Within r²SCAN, RhPdNi2Sn2 (P4mm) is found to have a formation energy of -0.3 eV per atom.
Within revTPSS, Si$_{2}$PN$_{3}$ (P2$_{1}$) is found to have a hole mass (harmonic mean over directions) of 0.773 m_e and a median energy of the optical transitions of 6.234 eV.